Compound; Case; Method; Remark; Result
CF3CHO adsorbed on Ir(111) already carrying 3.9 N adatoms per square nanometre; 1.03 nm² cell; r2SCAN+rVV10//rev-vdW-DF2; the same calculation in rev-vdW-DF2 missed its lab check on clean surfaces; "chemisorption or physisorption energy (negative if bound) -1.10 eV; weakening of adsorption relative to the clean surface (positive if weaker) 0.39 eV"
MeOH adsorbed on fluorinated rutile GeO2(110), with 5.6 terminal F and 5.6 bridging F per nm²; coverage 0.93 per nm², intact; r2SCAN+rVV10; "not checked against measurements; the gap nearly closes, so it's sensitive to the cell and method; depends on the slab's thickness"; E_slab+ads − E_slab − E_ads,free -0.45 eV
Si3H8/RhSi(011) (MnP-type, b < a < c setting, Si-terminated) with 12.6 Si/nm² preadsorbed; 1.58 nm² cell; r2SCAN+rVV10//rev-vdW-DF2; "the same calculation in rev-vdW-DF2 missed its lab check on clean surfaces; the search may have missed a lower arrangement of the layer"; chemisorption or physisorption energy (negative if bound) -0.55 eV
Si2Cl6 adsorbed on (111)-oriented, Ni/Si-terminated NiSi after prior adsorption of 1.7 CH2CHCH2 per nm²; 1.16 nm² cell; optB88-vdW//rev-vdW-DF2; the same calculation in rev-vdW-DF2 missed its lab check on clean surfaces; "chemisorption or physisorption energy (negative if bound) -0.84 eV; weakening of adsorption relative to the clean surface (positive if weaker) -0.13 eV"
adsorbed CH3OH on Mo(110) with preadsorbed N(CH3)2 at 4.5 per nm²; 1.12 nm² cell; rev-vdW-DF2; this method missed its lab check on clean surfaces; chemisorption or physisorption energy (negative if bound) -0.30 eV
adsorbed RhCl(PF3)2 on Rh(211) with preadsorbed CO at 7.3 per nm²; 1.78 nm² cell; optB88-vdW//rev-vdW-DF2; "the same calculation in rev-vdW-DF2 missed its lab check on clean surfaces; it may split as it lands"; chemisorption or physisorption energy (negative if bound) -3.27 eV
Zr(NMe2)4 adsorbed on bare α-quartz SiO2(0001), closed by siloxane bridges; coverage 0.70 per nm², intact; ωB97M-V//r2SCAN+rVV10; not checked against measurements; E_slab+ads − E_slab − E_ads,free -0.72 eV
NbBr5 adsorbed on Si-terminated NbSi2(10-12) with 13.7 × 10¹⁴ atoms/cm² of predeposited Si; 1.53 nm² cell; RPBE//rev-vdW-DF2; "the same calculation in rev-vdW-DF2 missed its lab check on clean surfaces; the surface itself rearranges; the layer has a lower arrangement that the search missed"; chemisorption or physisorption energy (negative if bound) -0.32 eV
I adatom on Ru(0001) with 1.9 1,3-cyclohexadiene molecules per nm² preadsorbed; 1.59 nm² cell, chd: 1,3-cyclohexadiene; rev-vdW-DF2; this method missed its lab check on clean surfaces; chemisorption or physisorption energy (negative if bound) -3.58 eV
HBr on β-Si3N4(0001) (6.0 Si-H/nm², 6.0 NH/nm²); coverage 0.67 per nm², intact; rev-vdW-DF2//r2SCAN+rVV10; "not checked against measurements; at best metastable, as a reacted form is lower in r2SCAN+rVV10"; E_slab+ads − E_slab − E_ads,free -0.33 eV
Ti(CH3)Cl3 adsorbed on Al-terminated Al3Ti(110) precovered with 17.1 H per nm²; 1.4 nm² cell; rev-vdW-DF2; "this method missed its lab check on clean surfaces; the search may have missed a lower arrangement of the layer"; chemisorption or physisorption energy (negative if bound) -1.00 eV
F2 on hydroxylated wz-ZnO(10-10) (3.0 terminal OH, 3.0 bridging OH, 3.0 H2O per nm²); coverage 0.75 per nm², intact; HSE06-D3//r2SCAN+rVV10; "not checked against measurements; at best metastable, as a reacted form is lower in r2SCAN+rVV10"; E_slab+ads − E_slab − E_ads,free 0.07 eV
AlBr2I adsorbed on Al-terminated D023-ZrAl3(110); -; optB88-vdW//rev-vdW-DF2; the same calculation in rev-vdW-DF2 missed its lab check; "chemisorption or physisorption energy (negative if bound) -2.43 eV; ΔE_f [Al(s), HBr(g), HI(g), H2(g) reference] -5.59 eV"
RuCl4 on Al-terminated RuAl(100) with 16.7 H atoms per nm² preadsorbed; 1.07 nm² cell; r2SCAN+rVV10//rev-vdW-DF2; "the same calculation in rev-vdW-DF2 missed its lab check on clean surfaces; the layer rearranges into a higher form than its reference, and a lower one may exist; it may split as it lands; may be bound too weakly, as this method favours another spin"; "chemisorption or physisorption energy (negative if bound) -7.78 eV; weakening of adsorption relative to the clean surface (positive if weaker) -0.74 eV"
PH3 on the Al-terminated (10-11) surface of Ni2Al3; -; r2SCAN+rVV10//rev-vdW-DF2; the same calculation in rev-vdW-DF2 missed its lab check; chemisorption or physisorption energy (negative if bound) -0.78 eV
Ni(iPr-dad)2 adsorbed on Al/Ni-terminated NiAl(110) precovered with 8.5 H per nm²; 1.64 nm² cell, iPr-dad: 1,4-diisopropyl-1,4-diazabutadiene; optB88-vdW//rev-vdW-DF2; the same calculation in rev-vdW-DF2 missed its lab check on clean surfaces; "chemisorption or physisorption energy (negative if bound) -1.28 eV; weakening of adsorption relative to the clean surface (positive if weaker) 0.10 eV"
Co(iPr-dad)2 adsorbed on Si-terminated CoSi2(111) precovered with 4.0 CH3 per nm²; 1.49 nm² cell, iPr-dad: 1,4-diisopropyl-1,4-diazabutadiene; RPBE//rev-vdW-DF2; the same calculation in rev-vdW-DF2 missed its lab check on clean surfaces; "chemisorption or physisorption energy (negative if bound) 0.69 eV; weakening of adsorption relative to the clean surface (positive if weaker) 0.28 eV"
adsorption structure of SiH2Cl2 on bare, non-hydroxylated m-WO3(001); coverage 0.92 per nm², intact; HSE06-D3//r2SCAN+rVV10; "not checked against measurements; at best metastable, as a reacted form is lower in r2SCAN+rVV10"; E_slab+ads − E_slab − E_ads,free -0.69 eV
iPrOH adsorbed on bare hexagonal La2O3(0001); coverage 0.83 per nm², intact; rev-vdW-DF2//r2SCAN+rVV10; -; E_slab+ads − E_slab − E_ads,free -0.79 eV
Si2Cl6 on amorphous HfO2 (6.7 F per nm²); coverage 0.84 per nm², intact; ωB97M-V//r2SCAN+rVV10; "not checked against measurements; one small patch, and a learned potential made the glass; the surface is metastable, as it has a lower form; at best metastable, as a reacted form is lower in r2SCAN+rVV10"; E_slab+ads − E_slab − E_ads,free -1.15 eV
atomic Cl adsorbed on Ru/Si-terminated CsCl-type RuSi(110) precovered with 7.2 Cl per nm²; 0.97 nm² cell; optB88-vdW//rev-vdW-DF2; the same calculation in rev-vdW-DF2 missed its lab check on clean surfaces; "chemisorption or physisorption energy (negative if bound) -2.66 eV; weakening of adsorption relative to the clean surface (positive if weaker) 0.32 eV"
HCOOH(ads) on Pt(111); -; RPBE//rev-vdW-DF2; the same calculation in rev-vdW-DF2 missed its lab check; "chemisorption or physisorption energy (negative if bound) 0.04 eV; formation energy referenced to gas-phase H2O, CH4 and H2 2.17 eV"
MgCp2 adsorbed on bare TiN(111), ending in Ti; coverage 1.08 per nm², intact; rev-vdW-DF2; "the same calculation in r2SCAN+rVV10 missed its lab check; partly dissociated, with a bond stretched by over 18%; at best metastable, as a reacted form is lower in r2SCAN+rVV10"; E_slab+ads − E_slab − E_ads,free -4.13 eV
SiMe3(NMe2) adsorbed on InP(100)-(2×2), ending in P dimers with one H each; coverage 0.72 per nm², intact; HSE06-D3//r2SCAN+rVV10; not checked against measurements; E_slab+ads − E_slab − E_ads,free -0.84 eV
adsorbed HBr on a hydroxylated monoclinic ZrO2(-111) slab with 2.3 terminal OH, 2.3 bridging OH and 2.3 H2O per square nanometre; coverage 0.75 per nm², intact; rev-vdW-DF2//r2SCAN+rVV10; "not checked against measurements; at best metastable, as a reacted form is lower in r2SCAN+rVV10"; E_slab+ads − E_slab − E_ads,free -0.35 eV
Si2Cl6 on fluorinated anatase TiO2(101) (5.2 terminal and 5.2 bridging F per nm²); coverage 0.86 per nm², intact; rev-vdW-DF2//r2SCAN+rVV10; not checked against measurements; E_slab+ads − E_slab − E_ads,free -0.37 eV
Al(CH3CH(CH2)CH3)3 adsorbed on Al/Sc-terminated Al3Sc(111) precovered with 6.9 Br per nm²; 2.03 nm² cell; r2SCAN+rVV10//rev-vdW-DF2; the same calculation in rev-vdW-DF2 missed its lab check on clean surfaces; chemisorption or physisorption energy (negative if bound) -0.82 eV
Ru(EtCp)2 + clean W(110) adsorption system; coverage 0.88 per nm², intact; vdW-DF2; "the same calculation in r2SCAN+rVV10 missed its lab check; partly dissociated, with a bond stretched by over 18%"; E_slab+ads − E_slab − E_ads,free -2.09 eV
RuO4 on unpassivated MgO(100); coverage 0.71 per nm², intact; HSE06-D3//r2SCAN+rVV10; "not checked against measurements; the gap nearly closes, so it's sensitive to the cell and method"; E_slab+ads − E_slab − E_ads,free -0.82 eV
CH3I adsorbed on Mo/Si-terminated tetragonal MoSi2(110); -; RPBE//rev-vdW-DF2; the same calculation in rev-vdW-DF2 missed its lab check; "chemisorption or physisorption energy (negative if bound) -0.36 eV; formation energy referenced to gas-phase CH4, HI and H2 0.38 eV"
Ta(NtBu)(NEt2)3 adsorbed on bare GaN(10-10); coverage 0.55 per nm², intact; HSE06-D3//r2SCAN+rVV10; "not checked against measurements; partly dissociated, with a bond stretched by over 18%"; E_slab+ads − E_slab − E_ads,free -4.03 eV
NiCp(NO) adsorbed on Ni-terminated δ-Ni2Si(100) (axes b < a < c) precovered with 5.7 CH3 per nm²; 1.05 nm² cell; r2SCAN+rVV10//rev-vdW-DF2; "the same calculation in rev-vdW-DF2 missed its lab check on clean surfaces; the layer rearranges into a higher form than its reference, and a lower one may exist"; chemisorption or physisorption energy (negative if bound) -1.76 eV